First-principles data

Crystal & Symmetry & Case & Functional & Result \\
\hline
MnTa3(PO4)6 & P1 & - & r2SCAN+U & mean Bader charge (Mn) 2.04 e; mean Bader charge (Ta) 3.18 e; mean Bader charge (P) 3.92 e; mean Bader charge (O) -1.46 e \\
CsKCuBr4 & P2_1/m & - & r2SCAN+rVV10 & distance to the next valence band of its spin 0.01 eV \\
Li5SbS & P4/mmm & 121Sb Mössbauer spectrum & DFT-r2SCAN & isomer shift against InSb (Sb) 2.10 mm/s; quadrupole coupling (Sb) -0.60 mm/s; field gradient Vzz (Sb) 1.37 ×10²¹ V/m²; field gradient's asymmetry (Sb) 0.00 \\
AgOCN & P21/m & - & r2SCAN+rVV10 & mean Bader basin volume (Ag) 19.8 Å³; mean Bader basin volume (C) 5.5 Å³; mean Bader basin volume (O) 16.3 Å³; mean Bader basin volume (N) 14.4 Å³ \\